| Crystal | Symmetry | Case | Theory | Result |
|---|---|---|---|---|
| C | Fd-3m | Al on C's site next to Al on C's site, charge +1, spin 1/2, about Cs symmetry, nucleus: C with 4 C at 1.53 to 1.56 Å, 2.4 Å from the atom with the most spin | PBEsol on HSE06 geometries | isotropic ¹³C hyperfine coupling a 11.3 MHz; axial ¹³C hyperfine coupling b (A∥ = a + 2b) 3.87 MHz; net spin on the atom (in its Voronoi cell) 0.027 electrons |
| 4H-SiC | P63mc | interstitial Mo, 4H polytype, charge +1, spin 1/2, about C3v symmetry, nucleus: C with 4 Si at 1.83 to 2.06 Å and 1 Mo at 2.19 Å, 2.19 Å from the atom with the most spin, mean of 3 alike | HSE06 | isotropic ¹³C hyperfine coupling a 0.30 MHz; axial ¹³C hyperfine coupling b (A∥ = a + 2b) 5.40 MHz; net spin on the atom (in its Voronoi cell) 0.062 electrons; net s spin on the atom (in its PAW sphere) 0.001 electrons; net p spin on the atom (in its PAW sphere) 0.027 electrons |